PBE+D3(BJ) gives a free-standing 2D crystal of monoclinic BiSbS3 (space group Cm) (1 ML) an EA of 5.11 eV.
rigid-ion Morse (force field) gives orthorhombic ordered Sn0.125Ge0.125Si0.75O2 (space group Fmmm) a bulk modulus of 293 GPa.